[GGA-PBEsol] ordered W0.5Mo0.5 (space group Pmm2), vanadium incorporated on the W sublattice (site 3 of 4), site fraction 1/16: ΔE_sub = -0.5 eV
[LDA] ScInAl2O6 (space group R3): hole effective mass (harmonic mean over directions) = 1.954 m_e
[rSCAN] In2Ag9Au (space group Cmmm): electronic DOS in a window of about ±0.4 eV centered on the Fermi energy = 0.277 states/eV per atom
[MACE-MPA-0 (machine-learned potential)] B2 CuPd(1 1 0) slab (space group Pm-3m), 8.5 Å thick film: surface energy per unit area = 1.3 J/m2